First-principles data

r2SCAN+rVV10 gives a freestanding (001)-oriented ZrO2 thin film 3 cation layers thick, cut from the ferroelectric orthorhombic Pca2_1 phase (spontaneous polarization along c, positive termination takes up 1 OH⁻ and negative termination 1 H⁺, both per 27 Å²) (remark: not checked against measurements) an effective CN in cation plane 1, counted from the surface toward which the polarization points of 5.5, an effective CN in cation plane 2, counted from the surface toward which the polarization points of 6.5 and an effective CN in cation plane 3, counted from the surface toward which the polarization points of 5.7.
HISS gives the vacancy-beryllium pair (V_Al–Be_Al) in wurtzite aluminum nitride (P6_3mc, no. 186) (N↑ − N↓ equivalent to 1 μB at q = +1 and 0 μB at q = 0, higher-lying local minimum at q = 0) (remark: the same atoms are lower as another defect) a mass-weighted structural difference ΔQ = (Σ m_i ΔR_i²)^½ between charge states +1 and 0 of 1.27 amu^½ Å and a largest atomic displacement between the +1 and 0 charge states of 0.13 Å.
ωB97M-V//ωB97X-D3(BJ) predicts that the gas-phase dissociative ionization e⁻ + Mo(NtBu)Cl2 → Mo(NtBu)Cl + Cl⁺ + 2 e⁻ (remark: not checked against measurements) has a thermochemical onset at 0 K of 17.22 eV.
LAK on r2SCAN geometries predicts that an O atom (of a hydroxyl; neighbours Zn at 1.99 Å (which has 4 O), Zn at 2.04 Å (4 O), Zn at 2.10 Å (5 O); H at 0.966 Å; 0.97 Å from the defect) at interstitial H (charge +1; as a hydroxyl; nearest metals Zn at 2.3 Å, Zn at 2.4 Å, Zn at 2.4 Å, Zn at 2.5 Å and Zn at 2.9 Å) in amorphous In-Zn oxide (In:Zn = 1:5) (remark: such values missed their lab check; a learned potential made the glass; includes a lasting rearrangement of the glass) has a ¹⁷O quadrupolar coupling constant C_Q of -6.76 MHz and a η_Q of 0.16.
HSE06 gives substitutional boron on the silicon site in alpha-quartz silica (charge +1, spin 1, about C2 symmetry, nucleus: Si with 4 O at 1.60 to 1.66 Å, 3.55 Å from the atom with the most spin, mean of 2 alike) (remark: a lower, rearranged state exists; HSE06, which gave the structure, may spread the hole too far; the isotropic part lacks core polarization) an eigenvalue of A(²⁹Si) closest to zero of 0.28 MHz, a ²⁹Si principal hyperfine coupling constant (intermediate in magnitude) of 2.39 MHz and a ²⁹Si principal hyperfine coupling constant of largest magnitude of 2.69 MHz.
r2SCAN predicts that Te on As's site at the intrinsic stacking fault on (111) in AlAs (aluminum arsenide) (F-43m, no. 216) (charge state +1) has a Bader charge on Te at the site closest to the fault plane of -1.49 e, a nearest-neighbor distance of Te on the site nearest the fault plane of 2.691 Å, a QTAIM charge of Te at a site remote from the fault of -1.49 e and a distance between Te and its closest neighboring atom, far from the fault of 2.688 Å.
HSE06 gives BaRhIn2 (Cmcm) (r2SCAN structure, axes a < c < b) a ballistic conductance per unit area across the (111) plane of 0.412 ×10¹⁵ S/m².
ωB97M-V//ωB97X-D3(BJ) gives the gas-phase dissociation AsH2(OMe)⁻ → AsH(OMe)⁻ + H (remark: not checked against measurements; the ion is at best metastable) a dissociation energy at 0 K of 1.53 eV.
RPBE ΔSCF on r2SCAN+rVV10 geometries gives a surface Ti atom (bonded to 5 N and H; 0.1 Å below the adsorbate-free surface's top heavy atom) beside intact adsorbed SiHMe3 on clean TiN(100) surface (at a coverage of 0.86/nm²) (remark: its lab check passed, but had no case like this) a Ti 2p3/2 relative binding energy (substrate line set to zero) of 0.03 eV.
PBE0-D3(BJ)//ωB97X-D3(BJ) gives the gas-phase DEA reaction ZrOI2 + e⁻ → ZrOI⁻ + I (remark: not checked against measurements; includes a large, rough spin-orbit shift) a thermochemical onset at 0 K of 2.06 eV.
r2SCAN+rVV10 predicts that HF/β-Si3N4(0001) (adsorbed amount 4.0 nm⁻², surface groups before adsorption: 6.0 F/nm² and 6.0 NH/nm²) (cell area 1.50 nm²) (remark: a rebuilt layer, which a real surface needn't reach) has an average Bader charge on added F atoms coordinated to 1 Si of -0.88 e and a mean F-Si bond length for added F bonded to 1 Si of 1.589 Å.
HISS gives one added water molecule (whole or as two hydroxyls) in amorphous In-Ga-Zn oxide (In:Ga:Zn = 1:2:1) (at a site beside a void where it rests at charge 0 as two hydroxyls, with O bonded to Zn at 2.02 Å, Ga at 2.05 Å, Ga at 2.05 Å, and O bonded to Zn at 2.03 Å, In at 2.12 Å, Fermi level at the conduction band minimum, against water vapour) (remark: a learned potential made the glass; not checked against measurements, and a related check on crystals missed; without dispersion; one site in one model) a formation energy of the defect in the 0 charge state of -1.16 eV.
r2SCAN gives Co in the core of a Σ7 (0001) twist GB in hexagonal close-packed Ru (dopant on Ru site, 2.26 dopant atoms/nm²) a closest Co-Ru approach of 2.42 Å, a Bader charge on the cobalt solute of 0.23 e and a GB expansion along the plane normal, referenced to the clean GB of -0.03 Å.
optB88-vdW//rev-vdW-DF2 predicts that Ta(CH3O)2(NH)* → Ta(CH3OH)(CH3O)N* on the N-terminated ε-TaN(10-11) surface (remark: the same calculation in rev-vdW-DF2 missed its lab check) has a transition-state energy relative to the adsorbed reactant of 1.91 eV.
PBEsol predicts that the band of the Si-H stretch of SiH bonded to three Si (12 modes per cell) on H–Si(110) (one Si–H bond per surface Si) (simulation cell of 1.3 nm²) has a mean bond distance of the stretching bonds of 1.508 Å.
r2SCAN+rVV10 gives a surface Al atom (bonded to 6 Ru and 3 Al, and to C and Ru of the adsorbate; level with the adsorbate-free surface's top heavy atom) beside intact adsorbed tricarbonyl(1,3-cyclohexadiene)ruthenium on clean RuAl(110) surface (at a coverage of 1.00/nm²) a minimum Al–Ru bond length of 2.50 Å, a largest bond length d(Al–Ru) of 2.72 Å, a shortest Al-Al bond distance of 2.91 Å, a longest Al–Al bond length of 3.01 Å, an aluminum–carbon bond distance to the adsorbate of 2.31 Å and an aluminum–ruthenium bond distance to the adsorbate of 2.64 Å.